TASK gives an O vacancy with 2 H atoms added near the interface between orthorhombic HfO₂(100) and amorphous SiO₂ (0.7 Å into the orthorhombic HfO2 from interface 1) (remark: one site in one model; a metastable level in HSE06; the passivant doesn't stay bonded at the defect; its depth differs with its charge; the same calculation in HSE06 missed its lab check) an E_t − E_V (+4/+3, o-HfO₂) of 3.14 eV and an E_t − E_V (+3/+2, o-HfO₂) of 0.52 eV.